{"compound": "tantalum molybdenum rhenium sulfide Ta₂MoReS₈", "space_group": "Cm", "system": "biaxial ε∥ = -1.2%, (100) plane", "method": "DFT-PBEsol", "remark": "doubtful", "mean density of states in a window of roughly ±0.4 eV centred on EF [states/eV per atom]": 0.246}
{"compound": "molybdenum monocarbide", "space_group": "P3m1", "system": "+3% biaxial (0001) strain at constant perpendicular cell length", "method": "DFT (r2SCAN)", "remark": "doubtful: the average over energy may be far from the value at the Fermi level itself, and can even change the other way", "mean density of states in a window of roughly ±0.4 eV centred on EF [states/eV per atom]": 0.432}
{"compound": "cobalt silver arsenide CoAgAs₄", "space_group": "P2₁/c", "method": "SCAN", "mean density of states in a window of roughly ±0.4 eV centred on EF [states/eV per atom]": 0.412}
{"compound": "silver manganese iron oxide AgMn₃Fe₂O₈", "space_group": "R3m", "system": "external pressure of 3 GPa", "method": "DFT (r2SCAN)", "mean density of states in a window of roughly ±0.4 eV centred on EF [states/eV per atom]": 0.524, "spin polarization ratio near the Fermi energy [%]": -89.41, "max. atomic spin moment ms [μ_B]": 3.880}
{"compound": "Ti3TaNb2C6", "space_group": "P2/m", "system": "+3% shear strain between [100] and [001]", "method": "DFT-PBEsol", "mean density of states in a window of roughly ±0.4 eV centred on EF [states/eV per atom]": 0.299, "strain energy per atom [meV/atom]": 6.661, "shear stress [GPa]": 6.828}
{"compound": "intermetallic CrAl₅", "space_group": "P6₃22", "method": "SCAN", "mean density of states in a window of roughly ±0.4 eV centred on EF [states/eV per atom]": 0.294}
{"compound": "tungsten titanium vanadium sulfide WTiV₂S₈", "space_group": "C2/m", "method": "r2SCAN+rVV10", "mean density of states in a window of roughly ±0.4 eV centred on EF [states/eV per atom]": 0.524, "spin polarization ratio near the Fermi energy [%]": 45.76, "max. atomic spin moment ms [μ_B]": 1.397}
{"compound": "vanadium iron sulfide V₄FeS₈", "space_group": "F-43m", "method": "SCAN", "mean density of states in a window of roughly ±0.4 eV centred on EF [states/eV per atom]": 0.599, "spin polarization ratio near the Fermi energy [%]": 6.86, "max. atomic spin moment ms [μ_B]": 3.432}